Calculated properties

| compound | case | functional | remark | result |
|---|---|---|---|---|
| bare (111) face of Pt | one impact of a neutral 6.8 eV Xe atom, polar angle of incidence 45°, impact parameters of 1.30 Å and 0.93 Å with respect to two first-layer Pt atoms, surface temperature 0 K, depth counted downward from the top host atom | r²SCAN molecular dynamics | one trajectory, not a mean | depth of the projectile at t = 1.3 fs -4.38 Å; depth of the projectile at t = 24 fs -3.87 Å; depth of the projectile at t = 44.4 fs -3.40 Å; depth of the projectile at t = 64.9 fs -2.94 Å; depth of the projectile at t = 85.6 fs -2.49 Å; depth of the projectile at t = 107.5 fs -2.06 Å |
| (100)-oriented Si slab with a 2×1 reconstruction and every dimer atom singly terminated by Cl | one impact of a neutral 50 eV Ar atom, incident along the normal, on a line that passes 1.91 Å from Si 1.2 Å below the top and 0.14 Å from Si 2.5 Å below the top, slab at 0 K, at the moment of the greatest force on the projectile | r²SCAN molecular dynamics | the slab is thin for this impact; one trajectory, not a mean | projectile depth d below the host's uppermost atom (d < 0 above it) 1.28 Å |
| bare (100) face of W | one impact of a neutral 25 eV He atom, incident along the normal, on a line that passes 0.19 Å from W 1.5 Å below the top and 0.21 Å from W 4.7 Å below the top, slab at 0 K, depths below the host's highest atom, negative above it | r²SCAN molecular dynamics | one trajectory, not a mean | depth of the projectile at t = 11.1 fs 0.53 Å; depth of the projectile at t = 13.7 fs 0.13 Å; depth of the projectile at t = 17.8 fs -0.99 Å; depth of the projectile at t = 19.8 fs -1.56 Å; depth of the projectile at t = 21.8 fs -2.13 Å; depth of the projectile at t = 25.6 fs -3.26 Å |
| clean (100) surface of Si0.5Ge0.5 with a p(2×2) arrangement of buckled dimers | one impact of a neutral 50 eV Ar atom, incident at 75° from the normal, on a line that passes 1.98 Å from Ge at the top and 1.95 Å from Si 0.9 Å below the top, slab at 0 K, depths below the host's highest atom, negative above it | r²SCAN molecular dynamics | one trajectory, not a mean | depth of the projectile at t = 26.3 fs -1.75 Å; depth of the projectile at t = 30.6 fs -1.67 Å; depth of the projectile at t = 50.2 fs -1.44 Å; depth of the projectile at t = 69.2 fs -1.63 Å; depth of the projectile at t = 94.7 fs -2.13 Å; depth of the projectile at t = 116 fs -2.73 Å |
| bare monoclinic HfO2(-111) | one impact of a neutral 25 eV Ar atom, incident along the normal, aimed at a point 0.1 Å from the highest atom, which is O, on a line that passes 0.10 Å from O at the top and 1.82 Å from Hf 0.9 Å below the top, slab at 0 K, depths below the host's highest atom, negative above it | r²SCAN molecular dynamics | one trajectory, not a mean | depth of the projectile at t = 77.5 fs -0.74 Å; depth of the projectile at t = 117.6 fs -1.16 Å; depth of the projectile at t = 158.2 fs -1.69 Å; depth of the projectile at t = 197.2 fs -2.24 Å; depth of the projectile at t = 236.2 fs -2.78 Å |
| graphite(0001) | one impact of a neutral 5 eV Ar atom, incident at 60° from the normal, on a line that passes 1.79 Å from C at the top and 1.37 Å from C at the top, slab at 0 K, depths below the host's highest atom, negative above it | r²SCAN molecular dynamics | one trajectory, not a mean | depth of the projectile at t = 72.8 fs -2.26 Å; depth of the projectile at t = 88.4 fs -2.39 Å; depth of the projectile at t = 119.6 fs -2.84 Å; depth of the projectile at t = 135.2 fs -3.09 Å; depth of the projectile at t = 150.7 fs -3.36 Å; depth of the projectile at t = 181.9 fs -3.89 Å |
| bare (110) face of Mo | one impact of a neutral 5 eV H atom, normally incident on a substrate at 0 K, aimed 0.1 Å off the outermost molybdenum atom, along a line 0.10 Å from top-layer molybdenum and 1.47 Å from molybdenum 2.1 Å beneath the top, depths from the outermost substrate atom, negative on the vacuum side | r²SCAN molecular dynamics | one trajectory, not a mean; leaves out the loss to the electrons, which may be larger | depth of the projectile at t = 10.5 fs -2.46 Å |
| amorphous SiO2 with 1.4 free OH per nm² | one impact of a neutral 50 eV Ar atom, incident at 30° from the normal, on a line that passes 1.84 Å from O 1.0 Å below the top and 1.53 Å from O 2.8 Å below the top, slab at 0 K, depths below the host's highest atom, negative above it | r²SCAN molecular dynamics | the slab is thin for this impact; one trajectory, not a mean; a learned potential made the glass | depth of the projectile at t = 130.6 fs 10.03 Å |
| bare (111) face of Cu | one impact of a neutral 25 eV Ar atom, normally incident on a substrate at 0 K, aimed 0.1 Å off the outermost copper atom, along a line 0.10 Å from top-layer copper and 1.36 Å from copper 2.1 Å beneath the top, depths from the outermost substrate atom, negative on the vacuum side | r²SCAN molecular dynamics | one trajectory, not a mean | depth of the projectile at t = 46.7 fs -1.67 Å; depth of the projectile at t = 62.3 fs -2.24 Å; depth of the projectile at t = 78.6 fs -2.87 Å; depth of the projectile at t = 94.9 fs -3.50 Å |